Crystal; Space group; Case; Theory; Result
Li3LaI6; C2/m; -; r2SCAN+rVV10; formation energy -1.5 eV per atom
hexagonal AlZr2N; P63/mmc; compare: mixture; BEEF-vdW against the same mixture relaxed again; reaction energy for formation from competing phases with the BEEF-vdW functional 40 meV atom⁻¹